First-principles data

* Ni2CuAl2 (R3m), neutral Al vacancy (next to 6 Al, 3 Cu and 3 Ni), 35-atom cell: BEEF-vdW density of states N(E) averaged over approximately EF ± 0.4 eV 0.579 states/eV per atom
* Ti4CO (No. 109): SOGGA density of states N(E) averaged over approximately EF ± 0.4 eV 0.526 states/eV per atom
* Al2NP (No. 115), O-for-N substitution, 1 in every 8 substituted: HSE06 density of states N(E) averaged over approximately EF ± 0.4 eV 0.054 states/eV per atom
* dizirconium silicide (Zr2Si) (No. 140), Pb-for-Si substitution, 1 in every 8 substituted: r²SCAN+SOC density of states N(E) averaged over approximately EF ± 0.4 eV 0.535 states/eV per atom
* PtTiNb2S8 (No. 156): rVV10 density of states N(E) averaged over approximately EF ± 0.4 eV 0.401 states/eV per atom
* Hf4Co7Ge6 (No. 229), Pt-for-Ge substitution, 1 in every 12 substituted: r²SCAN+SOC density of states N(E) averaged over approximately EF ± 0.4 eV 0.439 states/eV per atom
* TiHf5NbC7 (No. 8), N-for-C substitution (site 2 of 7), 1 in every 21 substituted: r2SCAN density of states N(E) averaged over approximately EF ± 0.4 eV 0.186 states/eV per atom
* La2Ni2Ga (No. 65), neutral vacancy on the La sublattice, 30-site supercell: r2SCAN density of states N(E) averaged over approximately EF ± 0.4 eV 0.722 states/eV per atom
* AuCu3 (No. 139), Cd-for-Cu substitution (site 1 of 2), 1 in every 24 substituted: vdW-DF3-opt1 density of states N(E) averaged over approximately EF ± 0.4 eV 0.296 states/eV per atom
* Y7Au2Te2 (No. 44), Al-for-Au substitution, 1 in every 6 substituted: SCAN+rVV10 density of states N(E) averaged over approximately EF ± 0.4 eV 0.853 states/eV per atom
* Fe7Al4Ge6 (Im-3m), Hg substituting for Al, 1 in 8: BEEF-vdW density of states N(E) averaged over approximately EF ± 0.4 eV 0.576 states/eV per atom, spin polarisation in the vicinity of the Fermi level -57.84 %, total spin moment per cell 17.96 μ_B, highest spin moment of any atom 1.730 μ_B
* Sr2RuAlO6 (Fm-3m), La substituting for Sr, 1 in 8: PBEsol (remark: not the ground state; doubtful: the moment doesn't fit the electron count, so bands are partly filled on this k-mesh) density of states N(E) averaged over approximately EF ± 0.4 eV 0.288 states/eV per atom, spin polarisation in the vicinity of the Fermi level -13.58 %, total spin moment per cell 10.49 μ_B, highest spin moment of any atom 1.637 μ_B